First-principles data

We ran r2SCAN+rVV10 on rescaled rev-vdW-DF2 geometries on Ni(111) (FM state) with Ge on one Ni site 4.0 Å deep (remark: the same calculation in rev-vdW-DF2 missed its lab check on pure metals) and found that its substitution energy of Ge for Ni relative to solid Ge and ferromagnetic bulk Ni is -0.80 eV.

When B substituting for one W atom at a depth of 3.1 Å in Si-terminated tetragonal WSi2(112) (B shifts off the site during geometry optimization) is calculated with BEEF-vdW on rescaled rev-vdW-DF2 geometries (remark: the same calculation in rev-vdW-DF2 missed its lab check on pure metals; a host atom moved far off its site; metastable, as the impurity lies lower away from the site), the substitution energy of B for W (B referenced to gas-phase BH3 minus 3/2 H2, W to solid W) is 2.34 eV and the segregation energy relative to the equivalent site 5.1 Å below the surface (negative if this site is favored) is -1.37 eV.

When C in place of one Si atom 0.3 Å below the Si-terminated C49-TiSi2(021) surface (axes a < c < b, C relaxes off the site) is calculated with BEEF-vdW on rescaled rev-vdW-DF2 geometries (remark: the same calculation in rev-vdW-DF2 missed its lab check on pure metals; the real surface would probably be partly covered by its own adatoms), the E_sub (C from CH4(g) − 2 H2(g), Si to Si(s)) is 2.86 eV and the segregation energy relative to the equivalent site 5.1 Å below the surface (negative if this site is favored) is -1.36 eV.

When a substitutional arsenic impurity on a host site 2.3 Å below the stepped (321) face of molybdenum is calculated with r2SCAN+rVV10 on rescaled rev-vdW-DF2 geometries (remark: the same calculation in rev-vdW-DF2 missed its lab check on pure metals), the substitution energy of As for Mo (As referenced to gas-phase AsH3 minus 3/2 H2, Mo to solid Mo) is -0.03 eV and the segregation energy relative to the equivalent site 4.0 Å below the surface (negative if this site is favored) is 0.13 eV.

We ran PBEsol on r2SCAN geometries on W_Ta in a-Ta75Si25 (avg. over sites) (remark: not checked against measurements; a learned potential made the glass) and found that its substitutional energy with respect to bulk tungsten and bulk tantalum is 0.08 eV.

We ran r2SCAN+rVV10 on rescaled rev-vdW-DF2 geometries on a substitutional zinc impurity on a host site 4.5 Å below the stepped (211) face of rhodium (remark: the same calculation in rev-vdW-DF2 missed its lab check on pure metals; the slab may have a lower magnetic state) and found that its Zn_Rh defect formation energy with chemical potentials from solid Zn and solid Rh is -0.42 eV.

We ran BEEF-vdW on rescaled rev-vdW-DF2 geometries on C in place of one Ru atom 3.0 Å below the Ru(10-10) surface (C relaxes off the site) (remark: the same calculation in rev-vdW-DF2 missed its lab check on pure metals) and found that its E_sub (C from CH4(g) − 2 H2(g), Ru to Ru(s)) is 4.41 eV and its segregation energy relative to the equivalent site 4.6 Å below the surface (negative if this site is favored) is -0.15 eV.

When the Ga_Si defect 3.0 Å beneath the Co/Si-terminated (100) surface of CoSi is calculated with rev-vdW-DF2 (remark: this method missed its lab check on pure metals; the clean slab may be magnetic), the substitution energy of Ga for Si (Ga referenced to gas-phase GaH3 minus 3/2 H2, Si to solid Si) is -0.74 eV.

When Cu substituting for one Mo atom at a depth of 1.1 Å in Si-terminated tetragonal MoSi2(112) is calculated with rev-vdW-DF2 (remark: this method missed its lab check on pure metals; metastable, as a structure with a displaced host atom lies lower), the Cu_Mo defect formation energy with chemical potentials from solid Cu and solid Mo is 2.28 eV and the segregation energy relative to the equivalent site 5.0 Å below the surface (negative if this site is favored) is -0.57 eV.

When a single Cl-for-Si substitution 2.1 Å under the terminating Sc plane of ScSi(010) (axes c < a < b) is calculated with BEEF-vdW on rescaled rev-vdW-DF2 geometries (remark: the same calculation in rev-vdW-DF2 missed its lab check on pure metals; run without spin, though it may be magnetic), the E_sub (Cl from HCl(g) − ½H2(g), Si to Si(s)) is 0.88 eV.

We ran RPBE on rescaled rev-vdW-DF2 geometries on Hf in place of one Al atom 2.4 Å below the Al(111) surface (remark: the same calculation in rev-vdW-DF2 missed its lab check on pure metals) and found that its Hf_Al defect formation energy with chemical potentials from solid Hf and solid Al is -0.84 eV and its segregation energy relative to the equivalent site 4.7 Å below the surface (negative if this site is favored) is 0.22 eV.

When substitutional Ta (Ru site, 2.2 Å deep) in Ru/Si-terminated RuSi(110) (CsCl prototype) is calculated with RPBE on rescaled rev-vdW-DF2 geometries (remark: the same calculation in rev-vdW-DF2 missed its lab check on pure metals), the Ta_Ru defect formation energy with chemical potentials from solid Ta and solid Ru is 1.47 eV and the segregation energy relative to the equivalent site 4.2 Å below the surface (negative if this site is favored) is -0.46 eV.

When Mo substituting for one Ni atom at a depth of 0.3 Å in Ni/Si-terminated NiSi(111) (c > a > b cell setting, Mo does not stay on the site when relaxed) is calculated with BEEF-vdW on rescaled rev-vdW-DF2 geometries (remark: the same calculation in rev-vdW-DF2 missed its lab check on pure metals), the substitution energy of Mo for Ni relative to solid Mo and ferromagnetic bulk Ni is 1.14 eV and the segregation energy relative to the equivalent site 4.0 Å below the surface (negative if this site is favored) is -0.16 eV.

We ran RPBE on rescaled rev-vdW-DF2 geometries on Ni substituting for one Si atom in the outermost atomic layer of Si-terminated CoSi2(111) (Ni shifts off the site during geometry optimization) (remark: the same calculation in rev-vdW-DF2 missed its lab check on pure metals; the thin clean slab is slightly more stable with its upper planes slid) and found that its substitution energy relative to bulk Si and ferromagnetic bulk Ni is 0.23 eV and its segregation energy relative to the equivalent site 6.1 Å below the surface (negative if this site is favored) is -0.40 eV.

When the Ge_Sc defect 2.6 Å beneath the Al/Sc-terminated (111) surface of Al3Sc is calculated with rev-vdW-DF2 (remark: this method missed its lab check on pure metals), the Ge_Sc defect formation energy with chemical potentials from solid Ge and solid Sc is 2.48 eV and the segregation energy relative to the equivalent site 4.9 Å below the surface (negative if this site is favored) is -0.49 eV.

We ran r2SCAN on Sn on Cu's site in amorphous Cu50Ta50 (mean over sites) (remark: not checked against measurements; a learned potential made the glass; only 2 sites gave a value) and found that its substitutional energy with respect to bulk tin and bulk copper is 0.19 eV.

When substitutional Pt at a site 3.6 Å below the Cu(100) surface is calculated with BEEF-vdW on rescaled rev-vdW-DF2 geometries (remark: the same calculation in rev-vdW-DF2 missed its lab check on pure metals), the Pt_Cu defect formation energy with chemical potentials from solid Pt and solid Cu is -0.58 eV and the segregation energy relative to the equivalent site 5.4 Å below the surface (negative if this site is favored) is 0.01 eV.

We ran r2SCAN on Rh on Mo's site in amorphous MoN (mean over sites) (remark: not checked against measurements; a learned potential made the glass) and found that its substitutional energy with respect to bulk rhodium and bulk molybdenum is 1.48 eV.

We ran BEEF-vdW on rescaled rev-vdW-DF2 geometries on Zn_Al in RuAl(100) (Al termination, depth 2.8 Å) (remark: the same calculation in rev-vdW-DF2 missed its lab check on pure metals) and found that its Zn_Al defect formation energy with chemical potentials from solid Zn and solid Al is 1.55 eV and its segregation energy relative to the equivalent site 5.8 Å below the surface (negative if this site is favored) is -0.17 eV.

We ran r2SCAN+rVV10 on rescaled rev-vdW-DF2 geometries on substitutional As (Si site, 4.2 Å deep) in Si-terminated RhSi(011) (MnP prototype) (b < a < c setting) (remark: the same calculation in rev-vdW-DF2 missed its lab check on pure metals) and found that its substitution energy of As for Si (As referenced to gas-phase AsH3 minus 3/2 H2, Si to solid Si) is 0.08 eV.

When Cl_Si in NbSi2(10-12) (Si termination, depth 0.4 Å) (Cl shifts off the site during geometry optimization) is calculated with BEEF-vdW on rescaled rev-vdW-DF2 geometries (remark: the same calculation in rev-vdW-DF2 missed its lab check on pure metals), the E_sub (Cl from HCl(g) − ½H2(g), Si to Si(s)) is -0.98 eV and the segregation energy relative to the equivalent site 4.1 Å below the surface (negative if this site is favored) is -4.09 eV.

When substitutional S at a site 4.6 Å below the W(100) surface is calculated with BEEF-vdW on rescaled rev-vdW-DF2 geometries (remark: the same calculation in rev-vdW-DF2 missed its lab check on pure metals), the incorporation energy of S in place of W (vs. gaseous H2S less H2 for S, crystalline W for the removed atom) is 3.03 eV.

We ran RPBE on r2SCAN geometries on Al_Ta in a-TaN (avg. over sites) (remark: not checked against measurements; a learned potential made the glass) and found that its substitutional energy with respect to bulk aluminum and bulk tantalum is 0.55 eV.

When Br in place of one Al atom in the top plane of the Al-terminated γ-TiAl(110) surface (indices of the four-atom cell) is calculated with r2SCAN+rVV10 on rescaled rev-vdW-DF2 geometries (remark: the same calculation in rev-vdW-DF2 missed its lab check on pure metals; the slab may have a lower magnetic state), the E_sub (Br from HBr(g) − ½H2(g), Al to Al(s)) is -0.33 eV and the segregation energy relative to the equivalent site 5.5 Å below the surface (negative if this site is favored) is -3.13 eV.

We ran rev-vdW-DF2 on Ga substituting for one Si atom in the outermost atomic layer of Si-terminated TaSi2(10-12) (remark: this method missed its lab check on pure metals) and found that its substitution energy of Ga for Si (Ga referenced to gas-phase GaH3 minus 3/2 H2, Si to solid Si) is -1.21 eV and its segregation energy relative to the equivalent site 4.2 Å below the surface (negative if this site is favored) is -0.23 eV.

We ran BEEF-vdW on rescaled rev-vdW-DF2 geometries on substitutional W at a site 3.9 Å below the Pd(100) surface (remark: the same calculation in rev-vdW-DF2 missed its lab check on pure metals) and found that its W_Pd defect formation energy with chemical potentials from solid W and solid Pd is -1.21 eV.

We ran RPBE on rescaled rev-vdW-DF2 geometries on Mg in place of one Ti atom in the top plane of the Ti(0001) surface (remark: the same calculation in rev-vdW-DF2 missed its lab check on pure metals; magnetic, but relaxed without spin; run without spin, though it may be magnetic) and found that its Mg_Ti defect formation energy with chemical potentials from solid Mg and solid Ti is -0.38 eV.

When Ni in place of one Pt atom 4.6 Å below the Pt(111) surface is calculated with rev-vdW-DF2 (remark: this method missed its lab check on pure metals; magnetic, but relaxed without spin), the substitution energy relative to bulk Pt and ferromagnetic bulk Ni is -0.19 eV.

When substitutional Sb at a site 4.6 Å below the Ta(110) surface is calculated with BEEF-vdW on rescaled rev-vdW-DF2 geometries (remark: the same calculation in rev-vdW-DF2 missed its lab check on pure metals), the substitution energy of Sb for Ta (Sb referenced to gas-phase SbH3 minus 3/2 H2, Ta to solid Ta) is -1.47 eV.

When Al/Rh-terminated RhAl(110) with one outermost Al atom replaced by Sb is calculated with RPBE on rescaled rev-vdW-DF2 geometries (remark: the same calculation in rev-vdW-DF2 missed its lab check on pure metals), the substitution energy of Sb for Al (Sb referenced to gas-phase SbH3 minus 3/2 H2, Al to solid Al) is -1.05 eV and the segregation energy relative to the equivalent site 4.3 Å below the surface (negative if this site is favored) is -2.80 eV.

We ran rev-vdW-DF2 on substitutional Pt at a site 2.2 Å below the Nb(110) surface (remark: this method missed its lab check on pure metals) and found that its Pt_Nb defect formation energy with chemical potentials from solid Pt and solid Nb is -1.32 eV and its segregation energy relative to the equivalent site 4.6 Å below the surface (negative if this site is favored) is 0.60 eV.

When F substituting for one Al atom at a depth of 4.4 Å in Al/Ir-terminated IrAl(110) is calculated with r2SCAN+rVV10 on rescaled rev-vdW-DF2 geometries (remark: the same calculation in rev-vdW-DF2 missed its lab check on pure metals), the E_sub (F from HF(g) − ½H2(g), Al to Al(s)) is 6.18 eV.